Task: estimate the HSE06 on r²SCAN geometries result for an O atom (neighbours Ga at 1.81 Å (which has 3 O), Ga at 2.08 Å (5 O), In at 2.12 Å (5 O); 2.86 Å from the defect) at an O vacancy with one H 2.3 Å away (charge 0; as H on metal; the missing O was bonded to 2 In and 1 Ga; the metals nearest to the vacant site are Ga at 1.6 Å, In at 1.9 Å, In at 3.3 Å, In at 3.4 Å and Ga at 3.6 Å) in a-In–Ga–Zn–O with cation ratio In:Ga:Zn = 2:3:1 (remark: a learned potential made the glass; this form is never the stable one in HSE06).
Answer: integrated s spin density within the atom's PAW sphere 0.006 electrons and p spin population ρp inside the atom's PAW sphere 0.083 electrons